TiF4 adsorbed on Al-terminated γ-TiAl(110) precovered with 17.5 F per nm² (1.37 nm² cell) was studied in r2SCAN+rVV10//rev-vdW-DF2 (remark: the same calculation in rev-vdW-DF2 missed its lab check on clean surfaces; the surface itself rearranges; the layer rearranges into a lower form than its reference; an adsorbed state may be short-lived; the layer has a lower arrangement that the search missed; the search may have missed a lower arrangement of the layer; may include a further rebuilding of the surface; the slab's lower magnetic state isn't used; it binds differently on the clean surface), where its adsorption energy penalty vs. the clean surface (positive = weaker binding) equals 2.46 eV.

HCOO on EtCp-precovered Rh(111) (1.9 EtCp/nm²) (slab area 1.57 × 10⁻¹⁴ cm² per cell) was studied in RPBE//rev-vdW-DF2 (remark: the same calculation in rev-vdW-DF2 missed its lab check on clean surfaces; the clean surface's cell may differ in width), where its adsorption energy penalty vs. the clean surface (positive = weaker binding) equals -0.03 eV.

H₂ on PtSi(011) (axes b < a < c), Si termination, precovered with 6.3 Cl per nm² (slab area 1.58 × 10⁻¹⁴ cm² per cell) was studied in RPBE//rev-vdW-DF2 (remark: the same calculation in rev-vdW-DF2 missed its lab check on clean surfaces; an adsorbed state may be short-lived), where its adsorption energy penalty vs. the clean surface (positive = weaker binding) equals -0.01 eV.

SiH2Cl2 adsorbed on Ru/Si-terminated CsCl-type RuSi(110) precovered with 6.2 CO per nm² (slab area 0.97 × 10⁻¹⁴ cm² per cell) was studied in rev-vdW-DF2 (remark: this method missed its lab check on clean surfaces; an adsorbed state may be short-lived; it may split as it lands), where its adsorption energy penalty vs. the clean surface (positive = weaker binding) equals 0.56 eV.